Calculated properties

Calculations on Sr-doped polar orthorhombic ZrO₂ (Pca2₁) with Sr on 3.12% of cation sites and charge-compensating vacancies on 1.56% of O sites ((111) film at 0% biaxial strain, one quasi-random Zr31SrO63 cell, single domain, axis 1 the long one and 3 along the polarization as counted from fluorite) with DFT-PBEsol (remark: not checked against measurements) yield an elastic constant C44 of 78 GPa, an elastic constant C55 of 76 GPa and an elastic constant C66 of 108 GPa.
Calculations on GaCl3 adsorbed on β-Si3N4(0001) with 6.0 NH2 and 6.0 NH per nm² (coverage 0.67 per nm², intact) with r2SCAN+rVV10 yield a net Bader charge on the adsorbate of -0.21 e and a vacuum level shift on adsorption of 1.41 eV.
Calculations on the reactant complex of the gas-phase ligand exchange ZrCl4 + SiH(CH3)3 → ZrHCl3 + SiCl(CH3)3 (singlet) with PW6B95-D3(BJ)//ωB97X-D3(BJ) (remark: not checked against measurements) yield an enthalpy at 298 K relative to the separated reactants of -32.4 kJ/mol.
Calculations on diffusion of interstitial Ag in AlN (path: the lowest for long-range travel within one plane, charge +1) with DFT-HSE06 (remark: not checked against measurements) yield a migration barrier of 0.97 eV, a migration volume (positive if pressure raises the barrier) of 2.4 Å³, a slope of the migration barrier with tensile biaxial strain in the (001) plane of -71 meV/%, a slope of the migration barrier with tensile strain under uniaxial stress along [100] (minimum over orientations) of -28 meV/% and a slope of the migration barrier with tensile strain under uniaxial stress along [100] (maximum over orientations) of -20 meV/%.
Calculations on CCCC* dissociation to 2 C2* on the Ni/Si termination of NiSi(111) with optB88-vdW//rev-vdW-DF2 (remark: the same calculation in rev-vdW-DF2 missed its lab check; the saddle has no imaginary mode on a rigid slab) yield an activation barrier from the adsorbed reactant of 1.51 eV.
Calculations on a surface Ga atom (bonded to 3 N, and to Br of the adsorbate; 0.1 Å above the adsorbate-free surface's top heavy atom) beside reacted HBr (split into Br (on Ga) and H (on N)) on bare (10-10) face of GaN (coverage 1.01 per nm²) with PBEsol ΔSCF on r2SCAN+rVV10 geometries (remark: its lab check passed, but had no case like this; other products may be lower) yield a core-level Ga 2p3/2 binding-energy shift (relative to the substrate's own line) of 0.55 eV.
Calculations on a single Zn adatom on bare α-quartz SiO2(0001), closed by siloxane bridges with r2SCAN+rVV10 yield a distance to the nearest O atom (at its lowest site) of 3.49 Å, a height above the clean surface's outermost atom (at its lowest site) of 2.86 Å, a Bader charge (at its lowest site) of 0.03 e and a magnitude of its Hirshfeld spin moment (at its lowest site) of 0.00 μB.
Calculations on an O atom (neighbours Zn at 1.88 Å (which has 4 O), Zn at 2.01 Å (4 O), Zn at 2.09 Å (4 O), In at 2.20 Å (5 O)) in low-density a-InGaZnO₄ (ρ = 5.24 g/cm³) (defect-free, quenched sample 3, 1 eV broadening, energy scale calibrated to ZnO's measured peak) with r2SCAN with a full core hole (remark: such values missed their lab check; a learned potential made the glass) yield an onset of the O K-edge absorption (where the cross-section reaches 0.25 Mb) of 531.76 eV, a centroid of the O K-edge absorption (over 528 to 548 eV) of 538.36 eV and a peak energy of the O K-edge absorption (the only peak) of 536.2 eV.
With DFT-r2SCAN, we obtain for the Σ27 (552)[1-10] symmetric tilt grain boundary in CsCl-type RuAl a radius of the largest interstitial hole, to the nearest nucleus of 2.10 Å.
With r2SCAN+rVV10, we obtain for the etch reaction HfF4(s) + 3 CH3COOH(g) → HfF(CH3COO)3(g) + 3 HF(g) of bulk HfF₄ crystal in C2/c an overall reaction energy per atom removed of 2.82 eV.
Calculations on TiHN* dissociation to TiN* + H* on TiN(100) (N/Ti termination) with optB88-vdW//rev-vdW-DF2 (remark: this method puts whole depositions too far uphill) yield a reaction energy (each species adsorbed separately) of 0.99 eV.
With r2SCAN ΔSCF on HSE06 geometries, we obtain for an O atom (bonded to 4 Hf at 2.04 to 2.25 Å; 4.5 Å into the amorphous HfO2 from the SiO2/HfO2 interface nearest the channel's upper face) in a stack of HfO2/nitrided SiO2 on Si(001) (remark: atoms' shifts narrowly missed their lab check; one small model of the interface; includes this model's interface dipole) a core-level O 1s binding-energy shift (relative to the mean line inside the amorphous SiO2 on the channel's upper face) of -1.01 eV.
Calculations on the aqueous half-reaction [MoO3F(OH)(H2O)]²⁻ + H⁺ + e⁻ ⇌ [MoOF(OH)4]²⁻ with PBE0-D3(BJ)/SMD//B3LYP-D4 with 12 explicit outer waters (remark: the method's mean absolute error on like measurements is 0.19 V) yield a standard reduction potential vs SHE of 0.03 V.
With optB88-vdW//r2SCAN+rVV10, we obtain for an inhibitor layer of pinacolborane (bound by HBpin → BC6H12O2* + ½ H2) on bare (110) face of molybdenum (1.54 nm² cell) (remark: r2SCAN+rVV10 missed its lab check on layers' densities and losses; this form may be reached only by further steps) a saturation coverage (until sites run out or further molecules gain over 1.8 eV less than the first) of 2.6 molecules per nm².
Calculations on an In atom (neighbours O at 2.10, 2.11, 2.11, 2.20 and 2.35 Å; nearest metal In at 3.08 Å; 2.36 Å from the defect) at an O vacancy (charge +1; the missing O was bonded to 1 In, 1 Ga and 2 Zn; nearest metals Ga at 1.7 Å, Zn at 2.3 Å, In at 2.4 Å, Zn at 2.5 Å and Zn at 3.3 Å) in amorphous indium gallium zinc oxide with an atomic ratio of In:Ga:Zn = 4:1:1 with LAK on r2SCAN geometries (remark: a learned potential made the glass; it may ionize in a larger cell; this form is never the stable one in HSE06) yield a net s spin on the atom (in its PAW sphere) of 0.013 electrons, a net p spin on the atom (in its PAW sphere) of 0.018 electrons and a net d spin on the atom (in its PAW sphere) of 0.008 electrons.
Calculations on a surface O atom (bonded to 3 Ru, and to Hf of the adsorbate; 0.1 Å above the adsorbate-free surface's top heavy atom) beside intact adsorbed HfCp2Cl2 on Ru(0001), with a quarter layer of O in hcp hollows (2×2) (coverage 0.99 per nm²) with r2SCAN ΔSCF on r2SCAN+rVV10 geometries (remark: its lab check passed, but had no case like this) yield a core-level O 1s binding energy (from the Fermi level, calibrated to one measured line) of 530.53 eV.
With B2GP-PLYP-D3(BJ)//ωB97X-D3(BJ), we obtain for the gas-phase dissociative ionization e⁻ + W(OH)4 → W(OH)3⁺ + OH + 2 e⁻ (remark: not checked against measurements) a thermochemical threshold energy at 0 K of 10.68 eV.
With rev-vdW-DF2, we obtain for the elementary step *CH₃Cl → *CH₃ + *Cl on the Si/Ti-terminated (131) facet of TiSi₂ (C54 structure, a < b < c) a C-Cl distance in the transition state (breaking bond) of 2.38 Å, a magnitude of the transition state's imaginary frequency (rigid slab) of 265 cm-1, a net Bader charge on the adsorbate in the transition state of -0.40 e and a zero-point correction to the forward barrier of -0.11 eV.
Calculations on a single gas-phase pair of neutral Ar and Ga atoms (lowest electronic state found, relative to the separate atoms) with scalar-relativistic MP2 (remark: not checked against measurements) yield an interaction energy (0.8 Å apart) of 207.4 eV, an interaction energy (0.9 Å apart) of 135.4 eV, an interaction energy (1 Å apart) of 90.96 eV, an interaction energy (1.1 Å apart) of 61.57 eV, an interaction energy (1.2 Å apart) of 41.66 eV and an interaction energy (1.3 Å apart) of 28.23 eV.
Calculations on gaseous Si3H8 (name: trisilane) with CCSD(T)//ωB97X-D3(BJ) yield a vertical ionization energy of 10.06 eV and an adiabatic ionization energy of 9.23 eV.
Calculations on an Al vacancy in Al₃Os₂ in I4/mmm, #139 with RPBE (remark: the same calculation in r2SCAN missed its lab check on diffusion in compounds; uses lower magnetic states in which it wasn't relaxed) yield an effective formation energy (stoichiometric crystal at 300 °C) of 2.18 eV.
Calculations on atomic H adsorbed on bare Co(0001) (coverage 1.19 per nm²) with RPBE (remark: the same calculation in r2SCAN+rVV10 missed its lab check) yield an adsorption energy (negative if bound) of -2.65 eV and an adsorption energy (against half a free H2 molecule) of -0.36 eV.
With HSE06 on r2SCAN geometries, we obtain for an In atom (bonded to 6 O at 2.09 to 2.58 Å) in amorphous In-Zn-O with In:Zn = 1:3 (defect-free, quenched sample 1) (remark: such values missed their lab check, which had only other elements; a learned potential made the glass) a quadrupole coupling C_Q of ¹¹⁵In of 276 MHz.
Calculations on a single gas-phase pair of neutral As and Bi atoms (lowest electronic state found, classical scattering by the repulsive part of the potential, As striking Bi at rest, by laboratory energy) with scalar-relativistic r2SCAN (remark: not checked against measurements) yield a nuclear stopping cross section (at 136 eV) of 271 eV Å², a nuclear stopping cross section (at 408 eV) of 526 eV Å², a nuclear stopping cross section (at 1359 eV) of 1000 eV Å² and a nuclear stopping cross section (at 4076 eV) of 1640 eV Å².